Computed values

At the HSE06 on r2SCAN geometries level, an O atom (bonded to 4 In at 2.11 to 2.35 Å) in non-crystalline In-Zn oxide of metal composition In:Zn = 5:1 (pristine, quenched model 3) (remark: such values missed their lab check; a learned potential made the glass) shows a quadrupole coupling C_Q of ¹⁷O of 2.99 MHz.

At the DD-PBE0 on HSE06 geometries level, the (P(Si)–Ti(Hf)) defect complex in hafnon (hafnium(IV) silicate) (charge 0, spin 1/2, about C2v symmetry, nucleus: Ti with 8 O at 2.08 to 2.63 Å, part of the defect and with the most spin) (remark: transition-metal guests' couplings missed their lab check; the orbital term is left out, and may be large) shows an axial ⁴⁷Ti hyperfine coupling b (A∥ = a + 2b) of 19.1 MHz.

According to PW6B95-D3(BJ)//ωB97X-D3(BJ), the product complex of the gas-phase ligand exchange ZnCl2 + Al(N(CH3)2)3 → Zn(N(CH3)2)Cl + Al(N(CH3)2)2Cl (singlet state) (remark: not checked against measurements) has an enthalpy at 298 K relative to the separated reactants of -189.9 kJ/mol.

According to TASK on r2SCAN+rVV10 geometries, 2H-MoTe₂ (space group P63/mmc) with S replacing 2.08% of the Te atoms (5.4×10²⁰ cm⁻³) (periodically doped bulk layered solid, neutral dopants, cell held at the pristine r2SCAN+rVV10 size and shape, no spin-orbit interaction) (remark: not checked against measurements) has a shift of the valence band edge on doping (aligned at the host's cores) of 0.021 eV, a spectral weight kept by the valence band edge of 98 %, a share of the valence band edge on S of 1.0 %, a shift of the conduction band edge on doping (aligned at the host's cores) of 0.001 eV, a spectral weight kept by the conduction band edge of 66 % and a share of the conduction band edge on S of 0.3 %.

According to ωB97M-V/C-PCM//B3LYP-D4 with no outer waters, [V(H₂O)₆]³⁺(aq) + C₃H₂O₄²⁻(aq) ⇌ [V(C₃H₂O₄)(H₂O)₄]⁺(aq) + 2 H₂O (ligand, in any protonation state: malonate) (remark: the same calculation in ωB97M-V/SMD missed its lab check) has a log10 of the binding constant at 25 °C of 39.3.

At the DFT (r2SCAN) level, InGaZnO4 (R3m) with W on 4% of the In sites (4.9×10²⁰ cm⁻³) (crystal with Ga and Zn in separate layers, periodic array of neutral dopants, at the undoped r2SCAN lattice, site symmetry 3m, no spin-orbit coupling) (remark: the same calculation in HSE06 missed its lab check; dopant states pin the Fermi level, so the carrier count is an estimate) shows an optical effective mass along c (undoped host with as many electrons in rigid bands) of 0.330 m_e and an optical effective mass perpendicular to c (undoped host with as many electrons in rigid bands) of 0.332 m_e.

According to r2SCAN+rVV10//rev-vdW-DF2, the reaction (CH3)2NNH2* → N(CH3)2* + NH2* on Rh(111) precovered with 3.0 CH2CHCH2 per nm² (1.01 nm² cell) (remark: the same calculation in rev-vdW-DF2 missed its lab check on clean surfaces' barriers; any barrier to entering the layer is left out; the slab's lower magnetic state isn't used) has an energy of the transition state relative to the gas-phase reactant of -0.70 eV.

According to rev-vdW-DF2, CH₃OH* → CH₃O* + H* on Ru(0001) precovered with 5.9 Cl/nm² (in-plane cell area 1.02 nm²) has a O-H distance in the transition state (breaking bond) of 1.45 Å, a magnitude of the transition state's imaginary frequency (rigid slab) of 1132 cm-1, a net Bader charge on the adsorbate in the transition state of -0.32 e and a zero-point correction to the forward barrier of -0.24 eV.

At the RPBE//r2SCAN+rVV10 level, the reaction OH(surface) + HBr(g) → Br(surface) + H2O(g) on β-Si₃N₄(0001) with 6.0 OH and 6.0 NH per nm², after Br-for-OH exchange at 6.0 per nm² (surface area of 1.50 nm² per cell) (remark: not checked against measurements; the starting surface has a lower form) shows a mean reaction energy (from zero up to this coverage) of 0.37 eV and a mean reaction energy (from 4.0 per nm² up to this coverage) of 0.39 eV.

At the hybrid DFT (HSE06) level, the (Sc(Al)–Y(Al)) defect complex in wurtzite aluminium nitride in No. 186 (charge -1, spin 1/2, about C1 symmetry, nucleus: Al with 4 N at 1.86 to 1.93 Å, 3.04 Å from the atom with the most spin) (remark: the isotropic part lacks core polarization) shows an isotropic ²⁷Al hyperfine coupling a of 10.1 MHz and an axial ²⁷Al hyperfine coupling b (A∥ = a + 2b) of 7.04 MHz.

According to DFT (r2SCAN), an In atom (bonded to 6 O at 2.10 to 2.49 Å) in non-crystalline In-Ga oxide of metal composition In:Ga = 2:1 (pristine, quenched model 7) (remark: such values missed their lab check, which had only other elements; a learned potential made the glass) has a quadrupole coupling C_Q of ¹¹⁵In of 199 MHz and a field-gradient asymmetry η of 0.51.

According to HSE06 (partly with r2SCAN force constants) + T-matrix and Boltzmann transport, Ca on C's site in 4H-SiC in P63mc (4H polytype, hexagonal (h) C site, charge +2, Ca relaxed off the site, no free-carrier scattering, averaged over directions) (remark: the same calculation in r2SCAN missed its lab check on dopants that give free carriers; the defect's scattering is probably a little low; may not be converged in the phonon mesh; rough, as its electronic state depends on the k-points) has a threshold defect concentration (lowering the lattice thermal conductivity at 300 K by 10%) of 1.4e+18 cm⁻³ and a threshold defect concentration (lowering the lattice thermal conductivity at 300 K by 50%) of 2.8e+19 cm⁻³.

According to ωB97M-V with measured sublimation enthalpies and rev-vdW-DF2's formation energy of the solid, the formation of solid TiSi₂ from TiI₄(g) and 3 SiH₃CH₃(g) with release of SiI₄(g), 3 H₂(g) and 3 CH₄(g) (remark: this method missed its lab check) has a reaction enthalpy at 298 K of -1.96 eV.

According to DFT (r2SCAN), an O atom (bonded to 2 In and 1 Ga; 2.83 Å from the defect) at an O vacancy holding one H (charge -1; as H on metal; the missing O was bonded to 1 In and 2 Ga; nearest metals Ga at 1.7 Å, Ga at 2.1 Å, Ga at 2.5 Å, In at 3.2 Å and In at 3.4 Å) in amorphous multicomponent oxide with In, Ga and Zn cations in a mole ratio of 1:2:1 (remark: such values missed their lab check; a learned potential made the glass; metals trap two of the electrons, and in HSE06 such forms are almost never as stable as charge +1; includes a lasting rearrangement of the glass) has a quadrupole coupling C_Q of ¹⁷O of 5.65 MHz and a field-gradient asymmetry η of 0.53.

According to DFT-PBEsol, adsorbed Si* on the (100) facet of copper (Cu) in No. 225 ((9 -1 1) vicinal, unreconstructed, [011] step direction, terrace width 11.4 Å, 1 Si/7.6 Å of step, Si at step with 2 Cu(foot) + 2 Cu(terrace) + 1 Cu(edge) neighbours) has a height above the unrelaxed step edge of -0.28 Å, an offset from the unrelaxed step edge towards the lower terrace of 2.43 Å and a shortest Si-Cu distance of 2.33 Å.

At the BEEF-vdW on rev-vdW-DF2 geometries level, an ordered monolayer of the phosphonic acid C18H39O3P (R-PO(OH)2 → RPO3H* + ½ H2, R = octadecyl) on clean ZrN(100) (areal density 4.77 nm⁻², 1-molecule supercell) (remark: not checked against measurements) shows a reaction energy per molecule (from the uncoated surface and the gas, negative if favourable) of -4.76 eV and a work function of the uncoated surface of 2.71 eV.